Simulation summary

According to r2SCAN meta-GGA, trigonal NbV3C2P2 (space group P3m1) has a band centre from the Fermi level (filled shells, P 3p) of -4.40 eV.